First-principles data

[MACE-MPA-0 (machine-learned potential)] AgInCr4Se8 (F-43m), -1.5% biaxial strain in the (111) plane: mean atomic volume = 22.4 Å^3/atom
[PET-OMat-S (machine-learned potential)] RuCo2Ni2Si10 (R3m), +3.6% biaxial strain in the (0001) plane: mean atomic volume = 14.0 Å^3/atom
[DFT (PBEsol)] BiSbS3 (Pnma): mean atomic volume = 23.9 Å^3/atom
[PET-OMAD-S (machine-learned potential)] Ge3Si3N8 (Imm2), -2% biaxial strain in the (001) plane: mean atomic volume = 8.9 Å^3/atom